| Crystal | Space group | Case | Theory | Remark | top zone-centre optical mode [cm^-1] |
|---|---|---|---|---|---|
| La4BiSbSe2 | P2/m | - | DFT-PBEsol | without LO-TO splitting | 160 |
| monoclinic ordered Al₂Te₀.₅Se₂.₅ | C2 | - | MACE-MPA-0 (machine-learned potential) | without LO-TO splitting | 318 |
| monoclinic C₅H₅Br₅ | P2₁/c | at 2 GPa | r2SCAN+D3(BJ) | without LO-TO splitting | 3160 |
| tetragonal GaNi₂Co | P4/mmm | -3% biaxial strain in the (001) plane, other dimensions held | DFT-PBEsol | without LO-TO splitting | 328 |
| Nb2Co2GeGa | Pmc21 | - | MACE-MPA-0 (machine-learned potential) | without LO-TO splitting | 300 |
| orthorhombic Ni₂Pt₂CoCu₃ | Pmmm | - | PET-OMat-S (machine-learned potential) | without LO-TO splitting | 238 |
| trigonal Sn₂Hf₂S₇Se | P3m1 | - | rVV10 | without LO-TO splitting | 331 |
| orthorhombic Mn₃NP | Cmcm | - | DFT-r2SCAN | doubtful; without LO-TO splitting | 662 |